DFT results

When GaAl2 (I4/mmm) (at 4 GPa) is calculated with PBE, the calculated bandgap is 0.00 eV. When AlB3N4 (Pmm2) is calculated with optB88-vdW, the calculated bandgap is 2.69 eV. We ran HSE06@PBE on magnesium tin oxide (MgSn3O4) (Pm) (at 2 GPa) and found that its calculated bandgap is 1.52 eV. We ran PBEsol on copper magnesium selenide (CuMgSe2) (R3m) ([0001] axis strained uniaxially by +1%) and found that its calculated bandgap is 0.00 eV. When ordered Sc0.5In0.5N (R-3m) is calculated with HSE06, the calculated bandgap is 3.12 eV. We ran revPBE on TaMo (Pm-3m) (+1% biaxial strain in the (111) plane) and found that its calculated bandgap is 0.00 eV. We ran PBE0 on RbO3Cl (R3m) (+1.6% [1-100] uniaxial strain, lateral dimensions fixed) and found that its calculated bandgap is 7.78 eV. When zinc-blende ZnS (F-43m) (+1.5% shear strain between [001] and [110]) is calculated with HSE06, the calculated bandgap is 3.42 eV. As measured, unstrained ZnS (β, F-43m) has a band gap of 3.54 eV (300 K). We ran PBEsol on yttrium indium gallium nitride (YIn2GaN4) (Pmm2) and found that its calculated bandgap is 0.00 eV. We ran HSE06 on ordered Hf0.25Ti0.75O2 (C222) (under biaxial strain of -3% in the (001) plane, other dimensions fixed) and found that its calculated bandgap is 3.78 eV. When cesium rubidium manganese chloride (CsRbMnCl4) (I4mm) (ferromagnetic (001) sheets with alternating magnetization) is calculated with PBE0, the calculated bandgap is 5.21 eV. When ordered Ge0.25Si0.75 (P3m1) ((0001) plane strained biaxially by -1.2%) is calculated with PBEsol, the calculated bandgap is 0.28 eV.